First-principles data

We ran HSE06 on a Ga vacancy near the interface of Al2O3 on As-terminated In0.5Ga0.5As(001) (5.4 Å into the In0.5Ga0.5As from interface 2, the lower As-terminated (001) face of In0.5Ga0.5As against Al2O3, at a site bonded to 4 As) (remark: one site in one model; this method missed its lab check) and found that its Fermi-contact term A_iso for As-75, atom of highest spin density, q = -2 is 188.1 MHz.
When interstitial H near the interface of Al2O3 on As-terminated GaAs(001) (1.0 Å into the GaAs from interface 2, the lower As-terminated (001) face of GaAs against Al2O3, bonded to 1 As at charge +1, bonded to 1 As at charge -1) is calculated with HSE06 (remark: one site in one model; this method missed its lab check), the Fermi-contact term A_iso for As-75, atom of highest spin density, q = 0 is 599.0 MHz.